## trigonal SrCa<sub>2</sub>Sc<sub>6</sub>O<sub>12</sub> (P-3, #147)
r2SCAN+rVV10, averaged at 300 K results
average effective mass of holes: 3.72 m₀